Computed values

formula	space group	system	theory	remark	V/N [Å³ per atom]
Ti4Bi2NaCsO12	Amm2	-	HSE06 hybrid DFT	-	14.1
Ag3CuSe2	R32	-	DFT (PBEsol)	-	20.3
PtAu2Ag4	Cmmm	-	r2SCAN meta-GGA	-	17.3
Hf3Pb3C4Ge2	Pmm2	-	PET-OMAD-S (machine-learned potential)	-	20.3
CoOsZr2	R-3m	-	PET-OMat-S (machine-learned potential)	not the ground state	17.1
La4PSbAs2	Cmmm	-1.5% isotropic strain within the (001) plane	r2SCAN meta-GGA	-	30.0
AlCuAg2S4	I-4	-	PET-MAD-S 1.6 (machine-learned potential)	-	20.6
Sc3GeN	Pm-3m	under 6 GPa	DFT (PBEsol)	-	15.3